First-principles data

compound, symmetry, case, theory, remark, result
gaseous V(OH)2, -, name: dihydroxovanadium, ωB97X-D3(BJ), -, zero-point vibrational energy 0.696 eV; lowest harmonic vibrational frequency 57 cm^-1; maximum harmonic wavenumber ν̃_max 4011 cm^-1
hydrogen-terminated germanium (110) with one Ge-H bond per top-layer atom, -, "etch step (*Ge)(*GeH)2GeH + HF(g) + HF(g) → (*Ge)(*GeH)2GeF + HF(g) + H2(g) (HF replacing H, with a second HF as the proton's relay), A_cell = 1.36 nm²", RPBE//r2SCAN+rVV10, not checked against measurements, total binding energy of the two coadsorbed reactants relative to the free molecules and surface (negative if bound) -0.18 eV; energy of the separated products relative to the separated reactants -0.34 eV; reaction energy before product desorption (relative to isolated reactants) -0.54 eV; combined desorption energy of the two volatile products 0.20 eV
an isolated pair of neutral Na and Te atoms, -, "lowest electronic state found, relative to the separate atoms", scalar-relativistic ωB97M-V, not checked against measurements, potential energy of interaction with the atoms 1.3 Å apart 28.12 eV; potential energy of interaction with the atoms 1.4 Å apart 19.32 eV; potential energy of interaction with the atoms 1.5 Å apart 13.35 eV; potential energy of interaction with the atoms 1.6 Å apart 9.142 eV; potential energy of interaction with the atoms 1.8 Å apart 3.832 eV; potential energy of interaction with the atoms 2 Å apart 0.959 eV
Cl-substituted monolayer MoS2 with 11.5 S atoms per nm² replaced, -, "removal of one surface atom as MoCl5(g), 1.40 nm² slab cell", HSE06//r2SCAN+rVV10, not checked against measurements; an upper bound; its electronic state is in doubt, "minimum removal energy over the sites sampled, any ligands coming from the surface 9.02 eV"
low-density a-InGaZnO4 (ρ = 5.24 g/cm³), -, "O atom (bonded to 3 In and 1 Zn; 2.53 Å from the defect) at an O vacancy holding one H (charge +1; as H on metal; the missing O was bonded to 2 In and 2 Zn; nearest metals In at 2.0 Å, Zn at 2.2 Å, In at 2.2 Å, Zn at 2.3 Å and Ga at 3.4 Å)", r²SCAN, such values missed their lab check; a learned potential made the glass, nuclear quadrupole coupling constant C_Q of ¹⁷O 2.23 MHz; asymmetry ηQ of the quadrupole coupling tensor 0.65
wurtzite Zn0.67Mg0.33O with S on 4.17% of the anion sites, -, "stress-free, one quasi-random Zn32Mg16O46S2 cell", r2SCAN+rVV10, this method missed its lab check, in-plane optical dielectric constant (perpendicular to c) 3.75; high-frequency relative permittivity ε∞ along c 3.83
an isolated pair of neutral Rh and In atoms, -, "lowest electronic state found, spin-unrestricted", scalar-relativistic r2SCAN, -, ⟨S²⟩ value at R = 0.8 Å 0.00; ⟨S²⟩ value at R = 0.9 Å 0.00; ⟨S²⟩ value at R = 1 Å 2.10; ⟨S²⟩ value at R = 1.1 Å 2.02; ⟨S²⟩ value at R = 1.2 Å 2.01; ⟨S²⟩ value at R = 1.3 Å 0.00
amorphous SiO2 with 4.1 OH per nm², -, "etch step (*O)2SiF2 + H2O(g) → (*O)SiF2(OH) + *OH (H2O breaking the Si-O back bond), at a site where one Si atom starts bonded to F at 1.58, F at 1.58, O at 1.59, O at 1.61 Å, 1.45 nm² cell", r2SCAN+rVV10, "one patch of a glass that a learned potential made; one site of one small amorphous model; the reference surface relaxed to a lower form; the surface is metastable, as it has a lower form", "zero-point energy contribution to the activation energy from the adsorbed state -0.12 eV; zero-point vibrational energy correction to the TS energy, with separated reactants as the zero of energy -0.01 eV; zero-point energy contribution to the adsorption energy prior to reaction 0.11 eV; zero-point energy correction to the reaction energy, from separated reactants to product 0.08 eV"
Cl replacing Ti at the (113) twin boundary in C54-phase TiSi2, -, "A = 0.72 nm² per solute, unit cell set with c > b > a", RPBE, "not checked against measurements; a lower, rearranged form isn't counted; the fracture surfaces are metastable", "Rice-Wang strengthening energy per solute atom (positive = strengthening, negative = embrittling), solute in its most stable site on either fracture surface -3.97 eV"
monoclinic WO3, "P2_1/c, no. 14", Ga_W defect, DD-RSH-CAM, this charge state isn't settled, "shortest Ga–O separation, defect charge -3 1.88 Å; distance of the Ga atom from the lattice site, charge -3 0.08 Å"
3C-SiC, -, "Ru_C defect, charge q = 0, n_def = 1×10²⁰ cm⁻³", PBEsol (partly with r2SCAN force constants) + T-matrix and Boltzmann transport, "the same calculation in r2SCAN missed its lab check; from a small supercell, whose images affect the defect strongly", average defect scattering rate of 2 THz phonons from mass contrast alone 0.97 ns⁻¹; average defect scattering rate of 3 THz phonons from mass contrast alone 7.7 ns⁻¹; average defect scattering rate of 4 THz phonons from mass contrast alone 54 ns⁻¹; average defect scattering rate of 6 THz phonons from mass contrast alone 280 ns⁻¹; average defect scattering rate of 8 THz phonons from mass contrast alone 80 ns⁻¹; average defect scattering rate of 12 THz phonons from mass contrast alone 81 ns⁻¹
gas-phase reaction Sb(NCO)3 → Sb(NCO)2 + NCO, -, -, r2SCAN-D4//PBE0-D3(BJ), not checked against measurements, bond dissociation energy at 298 K (as an enthalpy) 319.9 kJ mol⁻¹